First-principles data

According to rev-vdW-DF2, a (001) surface slab of Sc₃Zr₂Co₂ (about 15 Å thick (on the ordered crystal's own axes)) has a density of states N(E) averaged over approximately E_F ± 0.2 eV of 1.307 states/eV per atom.
At the PBEsol level, MgZrNi₂(010) (space group Amm2) (10.1 Å film) shows a density of states N(E) averaged over approximately E_F ± 0.2 eV of 0.815 states/eV per atom.